Compound  Space group  Theory  Largest persistent d-electron local moment in the paramagnet [μB]  Largest instantaneous d-shell moment m_inst [μB]
CrTi2HfN4  R3m  PBEsol+DMFT  1.859  2.408
Nd2MnReSn2  P-4m2  PBEsol+DMFT  3.162  3.390